Crystal; Symmetry; Theory; Density of electronic states g(E) within roughly 0.2 eV on either side of the Fermi level [states/eV per atom]
orthorhombic ordered Ga0.5Al0.5; No. 39; PBE; 0.169
CoAuGeSi; Pmn21; PBE; 0.379